According to GGA-PBEsol, Y$_2$CS (P6$_3$/mmc, no. 194) has a heat of formation of -1.35 eV atom⁻¹.

According to r²SCAN, CaMg$_2$Se$_3$ (P-3m1, no. 164) has a volume of 22.3 Å³ per atom.

At the HSE06+BSE level, ZrSi$_2$O$_6$ (C2/m, no. 12) shows a ground-state direct-exciton binding energy of 0.772 eV, an optical gap (lowest bright exciton) of 4.888 eV and a n$_{BSE}$(589 nm) of 2.029.

According to AK13, CaGaH$_5$ (P2$_1$, no. 4) has an average electronic part of the relative permittivity of 3.520 and an isotropically averaged refractive index n(λ → ∞) of 1.876.

According to GGA-PBEsol, Nb$_5$Mn (Cmmm, no. 65) has a DOS within ~0.2 eV of E$_F$ of 0.954 states/eV per atom.

According to Stillinger-Weber (force field), CdHg$_3$S$_3$Se (R3m, no. 160) has a Voigt–Reuss–Hill shear modulus of 26.10 GPa, a modulus of elasticity (Hill average) of 68.67 GPa, an elastic stiffness coefficient c$_{11}$ of 100.2 GPa, an elastic stiffness coefficient c$_{12}$ of 44.36 GPa, an elastic stiffness coefficient c$_{13}$ of 41.42 GPa and an elastic stiffness coefficient c$_{33}$ of 104.0 GPa.

At the GFN1-xTB (tight binding) level, Ge$_3$C (P3m1, no. 156) shows a compression modulus of 95 GPa.

According to HSE06, cubic CdS (F-43m, no. 216) ([001]–[110] shear strain: +2.25%) has a computed minimum direct band gap of 2.087 eV. In experiments on unstrained CdS (zincblende, F-43m), the band gap is 2.4 eV (300 K, direct).

According to HSE03, GeSi3 (P-4m2) has a computed minimum direct band gap of 1.085 eV.

According to r²SCAN, Zn$_2$Sb$_2$O$_7$ (C2/c, no. 15) has a volume of 14.2 Å³ per atom.

According to B3PW91, orthorhombic InGaAl2P4 (Pmm2) has a computed E$_{gap}$ of 2.67 eV.

According to r²SCAN, RuB (Immm, no. 71) has an electron-phonon coupling constant λ of 0.235 and an electronic mean free path ℓ at room temperature of 17.05 nm.

At the r²SCAN+D3(BJ) level, CaLu$_2$SnO$_6$ (R3, no. 146) shows a lowest Γ-point phonon frequency excluding acoustic modes (imaginary reported as negative) of 122.5 cm⁻¹, an average electronic part of the relative permittivity of 3.807, an isotropically averaged refractive index n(λ → ∞) of 1.951 and a birefringence Δn (n$_e$ − n$_o$) of -0.054.

According to Stillinger-Weber (force field), ordered HgS$_{0.125}$Se$_{0.875}$ (P3m1, no. 156) has a volume of 27.7 Å³ per atom.

According to HSE03, PdNi$_2$Zn (P4/mmm, no. 123) (remark: without LO-TO splitting) has a highest-frequency Γ mode without LO–TO splitting of 231 cm⁻¹.

At the SCAN level, Cs3Ag2Cl (P4/mmm) shows a computed E$_{gap}$ of 0.60 eV.